Computed values

1. C12H16FeN2O8 (P-1, no. 2): r2SCAN+rVV10 minimum H–O interatomic distance 0.98 Å, minimum H–C interatomic distance 1.08 Å, minimum C–O interatomic distance 1.26 Å, minimum N–C interatomic distance 1.34 Å, shortest C–C bond length 1.38 Å, minimum Fe–O interatomic distance 2.10 Å
2. TlRh(CO3)2 (R-3, no. 148): r2SCAN with spin–orbit coupling SOC-induced valence-band spin splitting 0.00 meV, coefficient α of the SOC-induced valence-band spin splitting 0.00 eV Å, conduction band spin-splitting energy 0.00 meV, SOC-induced spin-splitting parameter α (conduction band) 0.00 eV Å
3. LaHfCo (P4/nmm): r²SCAN mean imaginary dielectric constant ε₂ due to interband transitions at wavelengths of 800 to 2500 nm 21
4. LiCrGe2O6 (C2/c, no. 15): r2SCAN+U Cr 3d orbital occupancy per atom 4.0, centroid of the occupied Cr 3d PDOS (E_VBM = 0) -2.11 eV, Ge 4s orbital occupancy per atom 0.5, centroid of the occupied Ge 4s PDOS (E_VBM = 0) -8.25 eV, Ge 4p orbital occupancy per atom 1.0, centroid of the occupied Ge 4p PDOS (E_VBM = 0) -5.13 eV
5. half-Heusler TmNiSb: r²SCAN (remark: 4f levels left out) energy above hull (E_hull) 0.0 meV/atom, density 9.52 g/cc, SOC-corrected formation energy -1.014 eV per atom
6. TaNb2Pd (P4mm): r²SCAN average Bader charge of Ta 0.54 e, average Bader charge of Nb 0.33 e, average Bader charge of Pd -1.20 e
7. C14H16Cl2GaNP2S2 (P-1, no. 2): r2SCAN+rVV10 S 3p orbital occupancy per atom 4.5, centroid of the occupied S 3p PDOS (E_VBM = 0) -1.58 eV, Cl 3p orbital occupancy per atom 5.4, centroid of the occupied Cl 3p PDOS (E_VBM = 0) -1.82 eV
8. PrMgPt (P-62m, no. 189): r²SCAN minimum Mg–Pt interatomic distance 2.74 Å, minimum Pr–Pt interatomic distance 3.08 Å
9. HfZr3Co2 (Fmm2, no. 42): r²SCAN plasma frequency ω_p 2.52 eV, rms band velocity at the Fermi level 2.38 ×10⁵ m/s, resistivity–mean free path product (ρλ) 19.8 ×10⁻¹⁶ Ω m², min. plasma freq. 2.36 eV, maximum plasma frequency 2.63 eV, product of resistivity and electron mean free path along the most favourable axis 18.2 ×10⁻¹⁶ Ω m²
10. Cs2InAs (Amm2, no. 38): r2SCAN+rVV10 shifted to the HSE06 gap refractive index n (λ → ∞) 2.95, high-frequency dielectric constant ε_∞ 8.70, refractive index at 589 nm 2.90, birefringence Δn at long wavelengths 0.594, optical birefringence at 589 nm 1.419, direct absorption edge (α = 1 μm⁻¹) 0.67 eV
11. strontium iodate (P-1, no. 2): r²SCAN bulk modulus 38 GPa
12. Rb2KPaSe4 (P2/m, no. 10): r2SCAN+rVV10 electric field gradient V_zz at K -1.52 ×10²¹ V/m², EFG asymmetry parameter η at the K site 0.80, unsigned quadrupole coupling constant (QCC) of K 2.22 MHz, max. NQR freq. (K) 1.22 MHz, electric field gradient V_zz at Pa -27.8 ×10²¹ V/m², EFG asymmetry parameter η at the Pa site 0.89
13. C20H14F4O4 (P-1, no. 2): r2SCAN+rVV10 average electron effective mass 31.00 mₑ
14. Eu2GeSe4 (P21/m, no. 11): r2SCAN+rVV10 shifted to the HSE06 gap refractive index n in the crystallographic c direction at λ = 589 nm 2.30, refractive index along the b axis at 589 nm 2.32, refractive index at 589 nm normal to the bc plane 2.75
15. Pd2AuZn3 (P4/mmm, no. 123): r²SCAN reflectance at a wavelength of 450 nm 48 %, reflectance at a wavelength of 550 nm 64 %, reflectance at a wavelength of 633 nm 80 %, reflectance at a wavelength of 650 nm 82 %
16. Ca4Se3S (P4/mmm, no. 123): r2SCAN with spin–orbit coupling r2SCAN+SOC band gap 2.39 eV